| crystal | symmetry | functional | result |
|---|---|---|---|
| CoNi7 | Fm-3m | r2SCAN meta-GGA | shear modulus 109 GPa; Young's modulus 280 GPa |
| NbMn$_{2}$Co$_{4}$Sb$_{4}$ | P4/mmm, tetragonal | r2SCAN meta-GGA | bulk modulus 64 GPa |
| Cu4O4N | P-1 | r2SCAN+U+rVV10 | formation energy -0.6 eV/atom |
| InAlS$_{3}$ | P31c, trigonal | r2SCAN+rVV10 | sliding barrier ΔE$_{slide}$ 0.43 meV/Å^2 |